First-principles data

Mg4Zr4Pd7Pt [Cm, no. 8] | HSE06 | volume per atom 17.8 Å³/atom